| formula | system | method | remark | transition level above valence band of amorphous InGaZnO4 (+4/+3) [eV] | transition level above valence band of amorphous InGaZnO4 (+3/+2) [eV] |
|---|---|---|---|---|---|
| an O vacancy with added SH near the interface of amorphous SiO2 on amorphous InGaZnO4 | 0.8 Å into the amorphous InGaZnO4 from interface 1 | r²SCAN | one site in one model; a metastable level in HSE06; the glass itself may hold the carrier; the passivant doesn't stay bonded at the defect; includes a wider rearrangement of the stack; an unsure charge correction; the same calculation in HSE06 missed its lab check | 0.39 | 1.19 |